DFT results

When Li3CuNb4O8 (space group P63/mmc) is calculated with r²SCAN+rVV10, the volumetric mass density is 6.23 g/cm^3, the ΔE vs. competing phases is 133 meV atom⁻¹ and the atomisation energy per atom is 6.07 eV/atom.

We ran r2SCAN on La3LuSb2 (space group P-4m2) and found that its volumetric mass density is 7.17 g/cm^3, its ΔE vs. competing phases is 77 meV atom⁻¹, its atomisation energy per atom is 4.51 eV/atom and its total DOS at the Fermi energy is 0.85 per eV per atom.

When CaInF3 (space group R-3c) is calculated with r2SCAN, the volumetric mass density is 4.07 g/cm^3 and the atomisation energy per atom is 4.58 eV/atom.

We ran r2SCAN on Zr3Ru3GeAs2 (space group P-62m) and found that its volumetric mass density is 8.98 g/cm^3, its atomisation energy per atom is 6.01 eV/atom and its total DOS at the Fermi energy is 0.479 per eV per atom.

We ran r²SCAN+rVV10 on Li3HSe (space group P63/mmc) and found that its volumetric mass density is 2.77 g/cm^3, its ΔE vs. competing phases is 33 meV atom⁻¹ and its atomisation energy per atom is 2.99 eV/atom.

We ran r2SCAN on GeNbS4 (space group C2/m) and found that its volumetric mass density is 3.96 g/cm^3, its atomisation energy per atom is 4.40 eV/atom and its total DOS at the Fermi energy is 0.258 per eV per atom.

We ran r²SCAN+rVV10 on SnP2S6 (space group C2) and found that its volumetric mass density is 3.02 g/cm^3 and its atomisation energy per atom is 3.60 eV/atom.

When SrCaN (space group P3m1) is calculated with optB86b-vdW, the volumetric mass density is 3.02 g/cm^3, the ΔE vs. competing phases is 20 meV atom⁻¹ and the total DOS at the Fermi energy is 0.30 per eV per atom.

We ran PBE on CaIr2Si2 (space group I4/mmm) and found that its volumetric mass density is 9.43 g/cm^3, its ΔE vs. competing phases is -109 meV atom⁻¹, its atomisation energy per atom is 6.07 eV/atom and its total DOS at the Fermi energy is 0.28 per eV per atom.

We ran r²SCAN+rVV10 on BaCuSi2As3 (space group P21/m) and found that its volumetric mass density is 5.03 g/cm^3, its ΔE vs. competing phases is 5 meV atom⁻¹ and its atomisation energy per atom is 4.11 eV/atom.

We ran r²SCAN+rVV10 on Tl3NbSe4 (space group I-43m) and found that its volumetric mass density is 6.99 g/cm^3, its ΔE vs. competing phases is -44 meV atom⁻¹ and its atomisation energy per atom is 3.76 eV/atom.

When TlBiS2 (space group R-3m) is calculated with r2SCAN, the volumetric mass density is 7.25 g/cm^3.

We ran r²SCAN+rVV10 on KAs4O6(N3) (space group P6/mmm) and found that its volumetric mass density is 3.62 g/cm^3, its ΔE vs. competing phases is 93 meV atom⁻¹ and its atomisation energy per atom is 4.21 eV/atom.

We ran r2SCAN on NbPt2Sn2 (space group P3m1) and found that its volumetric mass density is 11.58 g/cm^3, its atomisation energy per atom is 5.27 eV/atom and its total DOS at the Fermi energy is 0.48 per eV per atom.

When BaAuGaH4 (space group P63mc) is calculated with r2SCAN, the volumetric mass density is 6.26 g/cm^3, the ΔE vs. competing phases is 87 meV atom⁻¹ and the atomisation energy per atom is 2.81 eV/atom.

When Rb3AuSn4 (space group Imm2) is calculated with r²SCAN+rVV10, the volumetric mass density is 4.96 g/cm^3, the ΔE vs. competing phases is 32 meV atom⁻¹ and the atomisation energy per atom is 2.84 eV/atom.